| Formula | Space group | System | Method | Remark | Result |
|---|---|---|---|---|---|
| wurtzite AlN | P63mc | interstitial O, charge 0, atom: Al with 1 O at 1.73 Å and 3 N at 1.86 to 1.88 Å, 1.7 Å from the defect | r2SCAN ΔSCF | such values missed their lab check, which had only other elements | change in aluminum 2p binding energy from its perfect-crystal value 0.06 eV; initial-state term of ΔE_B(Al 2p) (defective minus perfect crystal) 0.01 eV; core-hole screening component of the aluminum 2p XPS chemical shift vs. the defect-free crystal 0.05 eV |
| alpha-Al2O3 | R-3c | La on Al's site next to interstitial H, charge -1, atom: Al with 1 H at 1.70 Å and 6 O at 1.85 to 2.20 Å, 1.7 Å from the defect | PBEsol ΔSCF on r2SCAN geometries | such values missed their lab check, which had only other elements | change in aluminum 2p binding energy from its perfect-crystal value -0.56 eV |
| Al2O3 on SiO2 (both amorphous) | - | Al atom (bonded to 4 O at 1.73 to 1.84 Å; 3.1 Å from the defect's centre; 2.9 Å into the amorphous Al2O3 from the interface) at interstitial H (charge -1; 2.2 Å into the amorphous Al2O3 from the interface) in a stack | PBEsol ΔSCF on HSE06 geometries | atoms' shifts narrowly missed their lab check; one small model of the interface; includes a wider rearrangement of the stack; the frozen core made Al's shifts 12% off in test molecules | E_B − ⟨E_B⟩ for Al 2p (average taken inside the amorphous Al2O3 without the defect) 0.19 eV; Al 2p initial-state shift with respect to the average binding energy in the interior of the amorphous Al2O3 without the defect 0.08 eV; Al 2p CLS, screening part (ref. mean line inside defect-free a-Al2O3) 0.11 eV |